Task: estimate the r²SCAN result for antimony on the platinum sublattice at the γ_us configuration for (111) slip by 1/6[11-2] in Pt in Fm-3m, no. 225 (remark: not checked against measurements).
Answer: segregation energy at the site closest to the fault plane (negative = bound) -0.200 eV and Δγ per 1% of sites (dilute random solution estimate) -9.9 mJ/m²